K2LiSb in Cmcm was studied in mBJ, where its hole conductivity effective mass (directional harmonic mean) equals 2.276 m_e. Mg6ZnS7 in I-4m2 was studied in LDA, where its hole conductivity effective mass (directional harmonic mean) equals 0.904 m_e. Within r2SCAN, SnHfO4 in P-421m (+3% uniaxial strain along [110], other dimensions held) is found to have a hole conductivity effective mass (directional harmonic mean) of 1.753 m_e, a total energy per atom referenced to zero strain of 13.70 meV atom⁻¹ and a uniaxial stress (+ tensile, − compressive) of 11.89 GPa. Within PBEsol, Pb2SnTiO6 in P4mm is found to have a hole conductivity effective mass (directional harmonic mean) of 0.585 m_e, a G_Hill of 55.55 GPa, an isotropic Young's modulus in the Voigt–Reuss–Hill (VRH) scheme of 144.7 GPa, a C11 of 264.2 GPa and a C12 of 83.23 GPa. Within PW91, MgO in Fm-3m (-0.75% uniaxial strain along [110]) is found to have a hole conductivity effective mass (directional harmonic mean) of 0.860 m_e, a total energy per atom referenced to zero strain of 0.486 meV atom⁻¹ and a uniaxial stress (+ tensile, − compressive) of -2.119 GPa. W3MoSe6Te2 in Pmm2 (+1.8% shear strain between [010] and [001]) was studied in PBE+D3(BJ), where its hole conductivity effective mass (directional harmonic mean) equals 0.979 m_e, its total energy per atom referenced to zero strain equals 0.517 meV atom⁻¹ and its tangential stress equals 0.430 GPa. Within rev-vdW-DF2, HfZrCl8 in P2 (+1.5% biaxial strain in the (001) plane) (remark: doubtful) is found to have a hole conductivity effective mass (directional harmonic mean) of 2.060 m_e. Within revPBE+D3(BJ), theta-Al2O3 in C2/m (+1% biaxial strain in the (001) plane) is found to have a hole conductivity effective mass (directional harmonic mean) of 3.837 m_e, a total energy per atom referenced to zero strain of 2.338 meV atom⁻¹ and a mean biaxial stress (tension positive) of 3.992 GPa. Within PBE+D3(BJ), kochkarite (PbBi4Te7) in P-3m1 (+1.6% uniaxial strain along [11-20]) is found to have a hole conductivity effective mass (directional harmonic mean) of 0.076 m_e. Mg5S4Se in I-4m2 was studied in PBEsol+D3(BJ), where its hole conductivity effective mass (directional harmonic mean) equals 0.999 m_e. Sc2Se3 in Pnma (-1% biaxial strain in the (100) plane) was studied in r2SCAN, where its hole conductivity effective mass (directional harmonic mean) equals 0.564 m_e, its total energy per atom referenced to zero strain equals 1.975 meV atom⁻¹ and its mean biaxial stress (tension positive) equals -1.401 GPa. Within PBEsol, MgZr2O5 in Cmcm (remark: doubtful) is found to have a hole conductivity effective mass (directional harmonic mean) of 1.176 m_e. Within r2SCAN, Na3WN3 in Cc (+1.5% biaxial strain in the (010) plane) (remark: doubtful) is found to have a hole conductivity effective mass (directional harmonic mean) of 3.222 m_e. Within GLLB-SC, CdZn5S3Se3 in P3m1 (+2.25% shear strain between [1-100] and [11-20]) is found to have a hole conductivity effective mass (directional harmonic mean) of 0.427 m_e. Y2ScGaN4 in R-3m was studied in PBEsol, where its hole conductivity effective mass (directional harmonic mean) equals 0.553 m_e. Within LDA, Zn3O2S in Imm2 (remark: doubtful) is found to have a hole conductivity effective mass (directional harmonic mean) of 0.345 m_e. Within PBEsol, Sb2O3 in Fdd2 (on the lattice of Au2O3) (remark: doubtful) is found to have a hole conductivity effective mass (directional harmonic mean) of 0.374 m_e. Within r2SCAN, Cd2HgS3 in P3m1 (-1% biaxial strain in the (0001) plane) is found to have a hole conductivity effective mass (directional harmonic mean) of 0.200 m_e. Within PBE, HfZrO4 in P21/m (-1% biaxial strain in the (001) plane) (remark: doubtful) is found to have a hole conductivity effective mass (directional harmonic mean) of 1.874 m_e. AlBN2 in Pmm2 (at 3 GPa) was studied in r2SCAN+rVV10 (remark: doubtful), where its hole conductivity effective mass (directional harmonic mean) equals 1.256 m_e. Cd2ZnF6 in Immm (at 3 GPa) was studied in rev-vdW-DF2 (remark: doubtful), where its hole conductivity effective mass (directional harmonic mean) equals 3.304 m_e. Within mBJ, HfSiC2 in P63mc is found to have a hole conductivity effective mass (directional harmonic mean) of 0.630 m_e. An ultrathin sheet of Sb2S3 (+1.5% biaxial strain in its plane) was studied in optB88-vdW, where its hole conductivity effective mass (directional harmonic mean) equals 1.967 m_e. An ultrathin sheet of Zr2S3Se (+1.6% biaxial strain in its plane) was studied in GFN1-xTB (tight binding) (remark: doubtful), where its hole conductivity effective mass (directional harmonic mean) equals 3.848 m_e. NaAg2AsS4 in I-42m was studied in LDA, where its hole conductivity effective mass (directional harmonic mean) equals 0.642 m_e. Pb2Zn2SSe3 in Pm was studied in PBE, where its hole conductivity effective mass (directional harmonic mean) equals 0.339 m_e. Ge4SSe2Te in Pm (-2.25% uniaxial strain along [010], other dimensions held) was studied in LDA (remark: doubtful: the gap is so narrow that the bands may be inverted), where its hole conductivity effective mass (directional harmonic mean) equals 0.301 m_e. GeBi2Sb2Se7 in P3m1 was studied in r2SCAN (remark: doubtful: the gap is so narrow that the bands may be inverted), where its hole conductivity effective mass (directional harmonic mean) equals 0.131 m_e. Within PBEsol, AgBiF4 in Cmmm (remark: doubtful) is found to have a hole conductivity effective mass (directional harmonic mean) of 3.668 m_e. Within PBE, HfSi6C7 in R3m is found to have a hole conductivity effective mass (directional harmonic mean) of 0.823 m_e. Within PBEsol, GeSi3O8 in C2/m (+0.5% biaxial strain in the (001) plane) is found to have a hole conductivity effective mass (directional harmonic mean) of 1.252 m_e, a total energy per atom referenced to zero strain of 0.647 meV atom⁻¹ and a mean biaxial stress (tension positive) of 2.622 GPa. Within PBEsol, Y2ScInN4 in R3m is found to have a hole conductivity effective mass (directional harmonic mean) of 0.422 m_e.